Simulation summary

Calculations on RuPd in R-3m, rhombohedral with r²SCAN (remark: doubtful: two programs disagree under PBEsol) yield a mass per unit volume of 12.19 g/cm3.

With OFR2, we obtain for AgHg2AlTe4 in I-42m, tetragonal (at 3 GPa) a volume of 30 Å³/atom.

With GGA-PBEsol, we obtain for InScB2N4 in I-42m, tetragonal (on the lattice of InGaB2N4) a static dielectric constant ε0 of 16.

Calculations on TaNbCu3Al3 in P4mm, tetragonal with PET-OMAD-S (machine-learned potential) yield a lowest optical-branch frequency at the BZ center (negative for an imaginary mode) of 104.8 cm^-1.